Simulation summary

## a-InGaZnO4 with OH (reconstructed), recoil ejection of Zn from the surface, kick along the outward normal to the Zn atom, which has 4 Zn-O bonds to the surface and lies 1.66 Å below the highest atom, 1.16 nm² cell at 0 K
r2SCAN molecular dynamics results
remark: not checked against measurements; a learned potential made the glass
outward kinetic energy left to the ZnO(OH) once it has escaped (estimated after a recoil of 14.99 eV): 1.21 eV